Calculated properties

Q: What does r2SCAN+rVV10 give for a shorted MIM capacitor with a wurtzite Ga₀.₆₇Sc₀.₃₃N(0001) dielectric and Ag(111) electrodes (8 cation planes thick, ordered alloy with zigzag chains of the minority cation, fcc Ag strained to the film, abrupt single-domain model, at the interface the polarization points toward) (remark: not checked against measurements)?
A: The areal density of contacts from the film's Sc to the electrode's Ag is 14.1 per nm², the shortest length of contacts from the film's Sc to the electrode's Ag is 2.78 Å, the mean length of contacts from the film's Sc to the electrode's Ag is 3.47 Å, the areal density of contacts from the film's Ga to the electrode's Ag is 21.1 per nm², the shortest length of contacts from the film's Ga to the electrode's Ag is 2.82 Å and the mean length of contacts from the film's Ga to the electrode's Ag is 2.88 Å.